DFT results

Cu₂CdO₄ (space group I4₁/a, tetragonal)
functional: r²SCAN+rVV10
mean atomic volume: 10.5 Å³/atom

BaOsSi (space group P4/nmm, tetragonal)
functional: DFT (r2SCAN)
mean atomic volume: 29.4 Å³/atom

Pd₃Te₂ (space group Cmcm, orthorhombic), (130) slab
functional: r²SCAN+rVV10
E_vac − E_F: 4.80 eV

Rb₂KAlF₆ (space group Fm3̄m, cubic), (110) slab
functional: DFT (r2SCAN)
E_surf: 0.43 J m⁻²

YMgCd (space group P6̄2m, hexagonal), (101̄1) slab
functional: DFT (r2SCAN)
E_surf: 1.14 J m⁻²

InAs₂Te (space group P4/mmm, tetragonal)
functional: r²SCAN+rVV10
mean atomic volume: 24.4 Å³/atom

CaZrTi₂O₇ (space group P1̄, triclinic)
functional: DFT (r2SCAN)
mean atomic volume: 11.5 Å³/atom

Tb₅Ru₂Te₂ (space group Cmcm, orthorhombic)
functional: DFT (r2SCAN)
G: 23 GPa
elastic modulus: 62 GPa